Calculated properties

Ca3MgCuSe5 (space group Imm2, orthorhombic); DFT-LDA (remark: doubtful: it includes the strain energy of another functional's geometry); ΔE_f -1.39 eV atom⁻¹
CsTl3Cd2Ti2O8 (space group P-4, tetragonal); hybrid DFT (HSE06); computed energy gap 3.50 eV
K2AuAsS4 (space group P21/m, monoclinic), neutral Au_As defect, calculated in a cell of 32 atoms; HSEsol; computed widest DOS gap near the Fermi level E_F 0.540 eV; computed energy of the lowest unoccupied state relative to the highest occupied state 0.504 eV
Li2Ti2Pt2AlGa (space group P4mm); DFT (PBEsol); density of states within about 0.4 eV of the Fermi energy 0.486 states/eV per atom; E_mix (ref. LiTiPtGa and LiTiPtAl, both P4/nmm) 1.954 meV atom⁻¹
BaSr4Ca (space group P4/mmm), (110) surface, 6.7 Å film; hybrid DFT (HSE06) (remark: doubtful: the cells may differ in a second way, such as a distortion that only some of them made, so their differences needn't come from the stated change); density of states within about 0.2 eV of the Fermi energy 1.068 states/eV per atom
La2Au4Zn2AlGa (space group C222); optB88-vdW (remark: doubtful: it relaxed to a cell whose proportions differ from the given one's by over 8%); density of states within about 0.4 eV of the Fermi energy 0.605 states/eV per atom; E_mix (ref. LaAu2ZnAl and LaAu2ZnGa, both I-4m2) -2.521 meV atom⁻¹
Fe3IrSi4 (space group R3, rhombohedral); PBEsol+DMFT; maximum long-time d-shell magnetic moment in the paramagnetic phase 0.446 μB; largest equal-time local magnetic moment of any d shell 1.653 μB
Tl2HfSe3 (010) surface (space group P21/m, monoclinic), 7.9 Å slab; DFT (r2SCAN); surface energy per unit area 0.31 J m-2
SrCaAg2 (space group Pmma, orthorhombic), neutral Va_Sr defect, calculated in a cell of 32 atoms; SG4; density of states within about 0.4 eV of the Fermi energy 0.555 states/eV per atom
CaY8 (space group I4/mmm), neutral C interstitial, 27-atom cell, Y-rich; r2SCAN+D3(BJ); E_form -1.11 eV
Rh2NiZn3 (10-10) surface (space group P-3m1, trigonal), 3.6 Å slab; BEEF-vdW; computed energy gap 0.00 eV
MgIn2Ga (110) surface (space group I-4m2, tetragonal), 6.6 Å slab; optB88-vdW; density of states within about 0.2 eV of the Fermi energy 0.447 states/eV per atom
ilmenite-type zinc metatitanate (10-11) surface (space group R-3, rhombohedral), 8.4 Å slab; hybrid DFT (HSE06); ionization energy 7.73 eV
MgHf3N (110) surface (space group Cmcm, orthorhombic), 6.3 Å slab; hybrid DFT (HSE06); computed energy gap 0.00 eV
LaSc3O6 (space group R3, rhombohedral); MACE-MPA-0 (machine-learned potential); ΔE_f -3.63 eV atom⁻¹
Cs2RbScF6 (110) surface (space group Fm-3m, cubic), 9.9 Å slab; DFT-LDA; E_vac − E_CBM 1.53 eV